KNaSiF6 in F-43m | PBE | density 2.55 g/cm³ | energy above competing phases 18 meV/atom | cohesive energy 4.59 eV/atom
3R-niobium(IV) selenide | vdW-DF-cx | net moment 0.00 μB/atom
Ga3 Ti5 in P63/mcm | r²SCAN | net moment 0.22 μB/atom
Li2PO2N in Cmc21, gap: HSE06, wavelength: 589, thickness: 500 | r2SCAN with independent particles and HSE06's gap, at 589 nm | refractive index at 589 nm 1.70 | birefringence at 589 nm 0.064
Cu1 Si1 Ti2 in Cmcm | r²SCAN | energy of formation -0.32 eV/atom
Sc2MnIr5B2 in P4/mbm | PBE | largest atomic moment 3.39 μB | magnetisation 0.00 T | size of the spin polarisation at Fermi level 0.0 % | lead of parallel spins over the best other order -33 meV per magnetic atom; vs observed: saturation moment per atom 0.12 μB (approximate)
ordered Hf0.5Zr0.5I3 in P31m | HSE06 with spin-orbit coupling | calculated band gap 0.66 eV
C1 Cl1 N1 Se1 in Pnma | PBE+D3 | density 2.60 g/cm³
MnFePt2 in I4/mmm | r²SCAN | largest atomic moment 4.01 μB | magnetisation 0.00 T | size of the spin polarisation at Fermi level 0.0 % | lead of parallel spins over the best other order -226 meV per magnetic atom
Cu2 Mn2 O1 Se2 in I4/mmm | r²SCAN | largest atomic moment 3.83 μB | magnetisation 0.00 T | lead of parallel spins over the best other order -200.3 meV per magnetic atom
Ag1 B1 K2 S3 in P-1 | r2SCAN+rVV10 | energy of formation -0.91 eV/atom
Al1 Cr1 S4 Y1 in I-4 | r2SCAN+rVV10 | volume 20.7 Å³/atom
Bi1 Mn3 Na3 P2 in Pmmn | r2SCAN+rVV10 | largest atomic moment 3.86 μB | magnetisation 0.00 T | lead of parallel spins over the best other order -444.9 meV per magnetic atom
YTl3 in P63/mmc | r²SCAN | net moment 0.00 μB/atom
VFeB in P-62m | PBE | shear modulus 180.9 GPa | Young's modulus 444 GPa
Ni1 Si1 Yb1 in Pnma | r²SCAN | volume 16.3 Å³/atom
Li7 Pb5 Pd6 in P-62m | r²SCAN | volume 18.1 Å³/atom
Cl6 K2 Ni1 in P-3m1 | r2SCAN+rVV10 | net moment 0.00 μB/atom
ordered W0.5Mo0.5Pt in P4/mmm | r²SCAN | shear modulus 155 GPa | Young's modulus 397 GPa
K3As (tripotassium arsenide) in P63/mmc | r2SCAN+rVV10 | density 2.19 g/cm³ | energy above competing phases -95 meV/atom | cohesive energy 1.93 eV/atom; vs observed: density 2.14 g/cm³ (hexagonal, calculated density)
Ba1 K1 O4 Pa1 in P4/mmm | HSE06 | calculated least direct gap 4.54 eV
CuFe2O4 (copper(II) ferrite) in I-4 | r²SCAN | volume 13.0 Å³/atom
Co4 O5 Zn1 in I-4m2 | r2SCAN+U | volume 11.9 Å³/atom
UCo2Be2 in I4/mmm | PBE | net moment 0.30 μB/atom